MnP-type PtGe (Pnma), -0.8% biaxial strain parallel to (001) / MACE-MPA-0 (machine-learned potential) / energy relative to the unstrained cell 1.296 meV/atom / mean in-plane stress, positive in tension -1.574 GPa
La2CoCuSb4 (P-4m2), +0.75% biaxial strain parallel to (001) / MACE-MPA-0 (machine-learned potential) / energy relative to the unstrained cell 1.013 meV/atom / mean in-plane stress, positive in tension 0.862 GPa
YB6 (Pm-3m), +2.25% biaxial strain parallel to (111) / CHGNet 0.3.0 (machine-learned potential) / energy relative to the unstrained cell 0.407 meV/atom / mean in-plane stress, positive in tension 1.711 GPa
Ge7Si3 (R3m), +0.5% biaxial strain in the (11-20) plane / Tersoff (force field) / energy relative to the unstrained cell 0.625 meV/atom / mean in-plane stress, positive in tension 0.910 GPa